{"formula": "hydroxylated monoclinic HfO2(-111), with 2.3 terminal OH and 2.3 bridging OH per nm², then modified (OH replaced by Cl: 0.8 per nm²)", "case": "recoil ejection of Cl from the surface, 1.31 nm² slab at 0 K, outermost Cl with 3 bonds to substrate Hf, launched at 6.254 eV along the outward normal, single run", "xc": "r²SCAN molecular dynamics", "remark": "the fragment may still share charge with the slab where its flight was stopped", "E⊥(Cl) at t = 8.8 fs [eV]": 5.75, "E⊥(Cl) at t = 19.3 fs [eV]": 4.88, "E⊥(Cl) at t = 28.3 fs [eV]": 4.29, "E⊥(Cl) at t = 38.8 fs [eV]": 3.79, "E⊥(Cl) at t = 50.8 fs [eV]": 3.38}